{"formula": "BN", "sg": "F-43m", "case": "Mg on B's site next to interstitial H, charge -1, spin 1/2, about C3v symmetry, nucleus: N with 4 B at 1.56 to 1.59 Å, 3.14 Å from the atom with the most spin, mean of 3 alike", "xc": "r2SCAN on HSE06 geometries", "remark": "this charge is never the stable one; the sign means little, as η is near 1", "e²Qq/h (¹⁴N) [MHz]": 0.14}
{"formula": "wurtzite aluminium nitride", "sg": "P63mc", "case": "Li_Al-O_N associate, charge 0, spin 1/2, about Cs symmetry, nucleus: N with 3 Al at 1.82 to 1.85 Å and 1 Li at 1.92 Å, 3.31 Å from the atom with the most spin, mean of 2 alike", "xc": "DD-PBE0 on HSE06 geometries", "remark": "the sign means little, as η is near 1", "e²Qq/h (¹⁴N) [MHz]": -0.52}